Calculated properties

* the gas-phase reaction As(OiPr)3 → AsH(OiPr)2 + Me2CO: ωB97M-V//PBE0-D3(BJ) (remark: not checked against measurements) reaction enthalpy at 298 K 96.3 kJ/mol, Gibbs energy of reaction at 298 K and 1 bar 39 kJ/mol, Gibbs energy of reaction at 500 K and 1 bar -1 kJ/mol, Gibbs energy of reaction at 700 K and 1 bar -40 kJ/mol
* homogeneous gas reaction in which CuCl and Zn(C2H5)2 swap ligands to yield Cu(C2H5) and Zn(C2H5)Cl: CCSD(T)//ωB97X-D3(BJ) (remark: not checked against measurements) reaction enthalpy at 298 K -20.3 kJ/mol
* gas-phase reaction AlH2(SMe) → AlH + MeSH: PBE0-D3(BJ) (remark: not checked against measurements) reaction enthalpy at 298 K 229.1 kJ/mol, reaction entropy at 298 K and 1 bar 133 J/(mol K)
* the gas-phase reaction SiBr3Cl → SiBr3 + Cl: optB88-vdW//PBE0-D3(BJ) (remark: not checked against measurements) reaction enthalpy at 298 K 411.5 kJ/mol